Calculated properties

transition-state theory with Eckart tunneling on CCSD(T)//ωB97X-D3(BJ) predicts that the gas-phase reaction between VOCl3 and SiCl2 yielding the insertion product VO(SiCl3)Cl2 (remark: the same calculation in ωB97M-V missed its lab check on rates; part of the path wasn't followed, so the barrier may be higher; overstated, as the saddle lies below the reactants; may be far slower at low pressure; its basis overbinds saddles with such heavy atoms, so the barrier is probably too low) has a log10 rate constant (cm3 molecule-1 s-1, 100 °C, high-P limit) of -15.3, a log10 rate constant (cm3 molecule-1 s-1, 200 °C, high-P limit) of -15.2, a log10 rate constant (cm3 molecule-1 s-1, 300 °C, high-P limit) of -15.1 and a log10 rate constant (cm3 molecule-1 s-1, 400 °C, high-P limit) of -15.0.

transition-state theory with Eckart tunneling on PW6B95-D3(BJ)//ωB97X-D3(BJ) gives the gas-phase reaction HfCp2Cl2 + cyclo[OSiH2OSiH2] → Hf(OSiH2OSiH2(cyclo[CHCHCHCHCH]))CpCl2 (second reactant: a molecular model of a siloxane ring of two Si; surface modeled: silica) (remark: not checked against measurements) a log10 rate constant (cm3 molecule-1 s-1, 100 °C, high-P limit) of -24.0, a log10 rate constant (cm3 molecule-1 s-1, 200 °C, high-P limit) of -22.1, a log10 rate constant (cm3 molecule-1 s-1, 300 °C, high-P limit) of -20.9 and a log10 rate constant (cm3 molecule-1 s-1, 400 °C, high-P limit) of -20.0.

transition-state theory with Eckart tunneling on PBE0-D3(BJ)//ωB97X-D3(BJ) gives the gas-phase reaction between SiF4 and SiF2 yielding the insertion product SiF3SiF3 (remark: the same calculation in ωB97M-V missed its lab check on rates; may be far slower at low pressure) a log10 rate constant (cm3 molecule-1 s-1, 100 °C, high-P limit) of -23.7, a log10 rate constant (cm3 molecule-1 s-1, 200 °C, high-P limit) of -21.6, a log10 rate constant (cm3 molecule-1 s-1, 300 °C, high-P limit) of -20.1 and a log10 rate constant (cm3 molecule-1 s-1, 400 °C, high-P limit) of -19.1.

transition-state theory with Eckart tunneling on PW6B95-D3(BJ)//ωB97X-D3(BJ) gives the protonolysis reaction In(CH3)2(OH)(g) + H2O(g) → In(CH3)(OH)2(g) + CH4(g) (remark: the same calculation in ωB97M-V missed its lab check on rates) a log10 rate constant (cm3 molecule-1 s-1, 100 °C, high-P limit) of -22.0, a log10 rate constant (cm3 molecule-1 s-1, 200 °C, high-P limit) of -20.3, a log10 rate constant (cm3 molecule-1 s-1, 300 °C, high-P limit) of -19.2 and a log10 rate constant (cm3 molecule-1 s-1, 400 °C, high-P limit) of -18.3.

transition-state theory with Eckart tunneling on r2SCAN-D4//ωB97X-D3(BJ) predicts that the gas-phase protolysis ReCl5 + (CH3)2NNH2 → Re(CH3N(CH3)NH)Cl4 + HCl (remark: the same calculation in ωB97M-V missed its lab check on rates; overstated, as the saddle lies below the reactants; strong spin-orbit coupling is left out) has a log10 rate constant (cm3 molecule-1 s-1, 100 °C, high-P limit) of -9.5, a log10 rate constant (cm3 molecule-1 s-1, 200 °C, high-P limit) of -9.5, a log10 rate constant (cm3 molecule-1 s-1, 300 °C, high-P limit) of -9.8 and a log10 rate constant (cm3 molecule-1 s-1, 400 °C, high-P limit) of -10.4.

transition-state theory with Eckart tunneling on r2SCAN-D4//ωB97X-D3(BJ) predicts that the gas-phase abstraction Rh(MeCp)(chd) + Br → Rh(cyclo[C(CH2)CHCHCHCH])(chd) + HBr (chd: 1,3-cyclohexadiene) (remark: not checked against measurements) has a log10 rate constant (cm3 molecule-1 s-1, 100 °C, high-P limit) of -9.6, a log10 rate constant (cm3 molecule-1 s-1, 200 °C, high-P limit) of -9.6, a log10 rate constant (cm3 molecule-1 s-1, 300 °C, high-P limit) of -9.7 and a log10 rate constant (cm3 molecule-1 s-1, 400 °C, high-P limit) of -10.0.

transition-state theory with Eckart tunneling on CCSD(T)//ωB97X-D3(BJ) predicts that the formation of Ta(CH2)(CH3)2Cl2 and H2O from Ta(CH3)3Cl2 and OH via gas-phase abstraction (remark: not checked against measurements; overstated, as the saddle lies below the reactants; the pair may be trapped as a complex; its basis overbinds saddles with such heavy atoms, so the barrier is probably too low) has a log10 rate constant (cm3 molecule-1 s-1, 100 °C, high-P limit) of -9.3, a log10 rate constant (cm3 molecule-1 s-1, 200 °C, high-P limit) of -9.5, a log10 rate constant (cm3 molecule-1 s-1, 300 °C, high-P limit) of -9.9 and a log10 rate constant (cm3 molecule-1 s-1, 400 °C, high-P limit) of -10.2.

transition-state theory with Eckart tunneling on PW6B95-D3(BJ)//ωB97X-D3(BJ) gives the protonolysis reaction SiCl(CH3)3(g) + PH3(g) → CH3SiCl(CH3)PH2(g) + CH4(g) (remark: the same calculation in ωB97M-V missed its lab check on rates) a log10 rate constant (cm3 molecule-1 s-1, 100 °C, high-P limit) of -50.7, a log10 rate constant (cm3 molecule-1 s-1, 200 °C, high-P limit) of -42.9, a log10 rate constant (cm3 molecule-1 s-1, 300 °C, high-P limit) of -37.8 and a log10 rate constant (cm3 molecule-1 s-1, 400 °C, high-P limit) of -34.2.